Computed values

r²SCAN gives tetragonal La2AsTe in P4/mmm, tetragonal a volume of 32.0 Å³ per atom.
PBEsol predicts that tetragonal Ca4BiSe2I in I4/mmm, tetragonal has a volume of 29.2 Å³ per atom.